DFT results

| formula | symmetry | system | method | remark | calculated E_gap [eV] | experimental value |
|---|---|---|---|---|---|---|
| Sr2CdO3 | #15 | - | DD-RSH-CAM+SOC | - | 4.36 | - |
| GeBiTe3 | P-31m | - | rev-vdW-DF2 | - | 0.00 | - |
| Al2Cd2Se3Te2 | #164 | - | HSE06+D3 | - | 1.81 | - |
| neptunium disilicide | #15 | +3.6% [010] uniaxial strain | hybrid DFT (HSE06) | - | 0.00 | - |
| face-centered cubic rhodium | - | biaxially strained by +1% in the (110) plane | HISS | - | 0.00 | unstrained Rh (Fm-3m): band gap = 0 eV (a metal, no gap) |
| InScLa2O6 | #14 | at p = 3 GPa | DFT (PBEsol) | - | 3.82 | - |
| B4 magnesium sulfide | - | from an initial WZ structure | DFT (r2SCAN) | - | 4.16 | - |
| barium metasilicate | #19 | under biaxial strain of +2.4% in the (001) plane, other dimensions fixed | SCAN0 | - | 7.14 | - |
| Sn2NiAg5 | #160 | - | MS-PBEl | - | 0.00 | - |
| Ni7FeB4 | #35 | [001]–[010] shear strain: +4.5% | hybrid DFT (HSE06) | - | 0.00 | - |
| InScY2O6 | #148 | - | B1WC | - | 5.47 | - |
| ReTa4Te10 | #8 | under biaxial strain of +2% in the (001) plane, other dimensions fixed | DFT (LDA) | - | 0.00 | - |
| PdSmGe | #63 | constrained to the SmAuGe lattice | PBEsol+DMFT | 4f levels left out | 0.00 | - |
| Sn3MoS2Se6 | #156 | - | r2SCAN+rVV10 | - | 0.00 | - |
| PtTi4S10 | #12 | - | rev-vdW-DF2 | doubtful: the gap is so narrow that the bands may be crossed or inverted | 0.05 | - |
| Zn2SnSeS2 | #12 | constrained to the SnNi2SeS2 lattice | HSEsol+SOC | - | 0.00 | - |